Calculations on oxygen vacancy near the a-La2O3/a-SiO2 interface (layer: amorphous La2O3, distance from interface 2: 5.8 Å, bonded atoms: 3 La) with HISS (remark: one site in one model; shallow levels aren't counted; a lower structure may be missing) yield a stable charge state at the VBM of amorphous La2O3 of 2 e and a thermodynamically stable charge state for E_F at the a-La2O3 CBM of 0.00 e.